Calculated properties

formula; space group; system; theory; remark; result
Al; Fm-3m; Ru-H pair (Ru on Al's site and interstitial H), 108-site supercell; PBEsol on rescaled r²SCAN geometries; not checked against measurements; E_b of the most stable configuration found (E_b > 0 for attraction) 0.069 eV
RuAl; Pm-3m; Cu-N pair (Cu on Ru's site and interstitial N), CsCl type structure, 108-site supercell, 4.69 Å apart, sharing 1 host neighbour, N beside 2 Al and 4 Ru; DFT-r2SCAN; not checked against measurements; binding energy of the complex (positive if association is favoured) -0.070 eV